First-principles data

Crystal; Symmetry; System; Functional; Remark; Result
bare Cu(111) versus methylated amorphous SiO2 (a model of SiOCH), with 2.8 Si-CH3 and 1.4 OH per nm²; -; "initial uptake of bis(ethylcyclopentadienyl)ruthenium after the inhibitor 3-hexyne (100 Pa; a full layer wherever it stays), precursor at 10 Pa"; transition-state theory on optB88-vdW//r²SCAN+rVV10 (no better than guessing on published processes); "r2SCAN+rVV10 missed its lab check on sticking probabilities; first steps on ideal surfaces, not a film's selectivity; one patch of a glass that a learned potential made; the limits are for a further step that takes 1 s or no time; the slab may have a lower form; this approach missed its lab check on selectivity; uptake on Cu(111) is rough; uptake on SiOCH may be too high"; "minimum log10 ratio of the uptake rate on Cu(111) to that on SiOCH at 150 °C 9.4; minimum log10 ratio of the uptake rate on Cu(111) to that on SiOCH at 250 °C 9.8; minimum log10 ratio of the uptake rate on Cu(111) to that on SiOCH at 350 °C 7.6; maximum log10 ratio of uptake rates, Cu(111) over SiOCH, at 150 °C (upper bound) 18.1; maximum log10 ratio of uptake rates, Cu(111) over SiOCH, at 250 °C (upper bound) 13.2; maximum log10 ratio of uptake rates, Cu(111) over SiOCH, at 350 °C (upper bound) 10.4"
boron arsenide; F-43m; intrinsic Frank partial, Burgers vector 1/3⟨111⟩, line along ⟨110⟩, fault plane (111), core structure: 5/7 ring, with every atom fourfold, dipole array with cores 14 Å apart; dielectric-dependent r²SCAN hybrid on r²SCAN geometries; "not checked against measurements; the cell has little or no gap, so it may not be converged; an electronic state is unsure"; total energy per unit length of dislocation line, E_core + Eel + ESF, As/B core average 2.062 eV/Å
hydroxylated α-cristobalite SiO2(101) with 4.9 single silanols per nm²; -; "reaction O-SiMe2(NMe2)* + MeOH → O-SiMe2(OMe)* + HNMe2 (co-reactant's ligand exchange; following O-H* + SiMe2(NMe2)2 → O-SiMe2(NMe2)* + HNMe2; the grafted Si is bonded to one O of the surface), 1.63 nm² simulation cell"; ωB97M-V//r²SCAN+rVV10; "r2SCAN+rVV10 missed its lab check on barriers; a higher saddle may lie on the way; the by-product is still bonded"; Ea,rev (from adsorbed products) 0.19 eV
subsurface N_i in CuAl2(001) (θ phase, Al termination); -; 1.4 nitrogen atoms per nm², in the most stable of the sites lying 2.15 to 5 Å under the surface; rev-vdW-DF2; -; "lowest of the three N normal-mode frequencies in a rigid host 483 cm⁻¹; intermediate frequency among the three frozen-host vibrational modes of the nitrogen atom 573 cm⁻¹; highest of the three vibrational frequencies of N (host atoms fixed) 584 cm⁻¹"
H/Ru(0001) (1 ML, fcc hollow); -; N atom (bonded to 2 C) of intact adsorbed 1,2,4-triazole, 0.99 nm⁻² coverage; PBEsol ΔSCF on r²SCAN+rVV10 geometries; "its lab check passed, but had no case like this; a charge-transfer final state, so the main line may lie higher"; BE(N 1s) relative to the Fermi edge with single-line experimental calibration 399.10 eV
clean (110) surface of molybdenum in comparison with amorphous SiO2 bearing 4.1 OH per square nanometer; -; "initial uptake of bis(tert-butylimido)bis(dimethylamido)molybdenum after the inhibitor aniline (100 Pa; a full layer wherever it stays), at 10 Pa precursor"; transition-state theory on r²SCAN+rVV10 (no better than guessing on published processes); "this method missed its lab check on sticking probabilities; first steps on ideal surfaces, not a film's selectivity; one patch of a glass that a learned potential made; the slab has a lower form; this approach missed its lab check on selectivity; uptake on Mo(110) is rough; uptake on SiO2 may be too high"; "log10[uptake rate on Mo(110) / uptake rate on SiO2] at 150 °C -17.4; log10[uptake rate on Mo(110) / uptake rate on SiO2] at 250 °C -16.1; log10[uptake rate on Mo(110) / uptake rate on SiO2] at 350 °C -15.1"
alpha-germanium monotelluride; -; substitutional H on the Te site (H_Te); r²SCAN+rVV10 with HSE06 band edges; "a further charge may be stable; a charge may not be stable; this method missed its lab check"; "highest thermodynamically stable charge state 1 e; lowest stable charge state -1 e"
glassy InGaZnO4; -; "O atom (bonded to 1 In and 2 Ga; to 2 In and 2 Ga without the defect; 2.40 Å from the defect) at an O vacancy holding two H (charge +2; as one H on metal and a hydroxyl; the missing O was bonded to 1 In and 2 Ga; nearest metals Ga at 1.9 Å, Ga at 2.1 Å, In at 2.3 Å, Zn at 2.9 Å and Zn at 3.1 Å)"; LAK on r²SCAN geometries; "such values missed their lab check; a learned potential made the glass; includes a lasting rearrangement of the glass"; ¹⁷O quadrupole coupling constant (C_Q) 4.05 MHz
gas-phase reaction ReO3H → ReO3 + H; -; -; ωB97M(2)//PBE0-D3(BJ); not checked against measurements; reaction enthalpy for bond cleavage at 298 K 341.4 kJ mol⁻¹
reactant complex of the gas-phase ligand exchange Nb((CH3)3CN)(N(CH3)2)3 + Al(CH3)3 → Nb((CH3)3CN)(N(CH3)2)2(CH3) + Al(N(CH3)2)(CH3)2; -; spin-zero state; ωB97X-D3(BJ); -; "distance between the Nb and N atoms whose bond is broken in the reaction 2.14 Å; Nb–N Mayer BO (bond cleaved in the reaction) 0.56; distance between the Al and C atoms whose bond is broken in the reaction 1.99 Å; Al–C Mayer BO (bond cleaved in the reaction) 1.06; niobium–carbon distance for the bond that the reaction forms 3.53 Å; Mayer bond order of the Nb–C bond formed in the reaction 0.06"
gaseous TiF2(NMe2)⁺; -; singlet, cation of: (dimethylamido)difluorotitanium; ωB97X-D3(BJ); -; "Ti(center)–F(ligand) distance 1.733 Å; Ti-N internuclear distance 1.786 Å; F–Ti–F valence angle 129 degrees; angle subtended at Ti by F and N 116 degrees"
Nb/1H-MoS2 free-standing monolayer with two adjacent top-face S monovacancies (one Nb atom); -; -; HSE06+rVV10 on r²SCAN+rVV10 geometries; the same calculation in r2SCAN+rVV10 missed its lab check; "depth of the deepest binding site below the free-atom energy (positive if bound) 6.36 eV; energy at the top of the pass-through barrier, relative to the atom far from the sheet -2.74 eV; energy at the global minimum site vs. adatom on the pristine sheet -3.68 eV; energy difference between the penetration transition state and an adatom on the pristine sheet, positive if the transition state is higher -0.05 eV"
a single Mo adatom on two layers of pseudomorphic Mo on Ta(110); -; -; DFT-PBEsol; "the same calculation in r2SCAN+rVV10 missed its lab check on metal adatoms; the added element's arrangement is assumed"; adatom binding energy relative to the free atom (negative = bound) -5.725 eV
BuOH adsorbed on bare RuO2(110); -; coverage 0.85 per nm², intact; vdW-DF2; -; length of the shortest adsorbate-to-surface O-Ru bond 2.22 Å
the gas-phase dissociative electron attachment e⁻ + SiPhCl3 → SiCl3⁻ + Ph; -; -; r²SCAN-D4//ωB97X-D3(BJ); not checked against measurements; 0 K thermochemical threshold energy 1.32 eV
the reaction CHCO* → CHC* + O* on Co(0001); -; -; rev-vdW-DF2; this method missed its lab check; forward barrier Ea,fwd, referenced to the adsorbed reactant 1.45 eV